Computed values

r2SCAN predicts that Mn_Ga at the Ga core of the vacancy-type Frank partial dislocation in cubic GaAs (F-43m, No. 216) (Burgers vector 1/3⟨111⟩, line along ⟨110⟩, fault plane (111), lowest core structure found, one defect per 16.0 Å of line) (remark: not checked against measurements; includes the potential of a charged line, which depends on the cell) has a transition level above the bulk valence band (0/-1, at the core) of 0.25 eV.

r2SCAN predicts that Cu_i at the 90° As-core Shockley partial in cubic AlAs (F-43m, No. 216) (Burgers vector 1/6⟨112⟩, line along ⟨110⟩, glide plane (111), core structure: glide set, with the double-period reconstruction, one defect per 16.1 Å of line) (remark: not checked against measurements; includes the potential of a charged line, which depends on the cell) has a transition level above the bulk valence band (-1/-3, at the core) of 0.86 eV.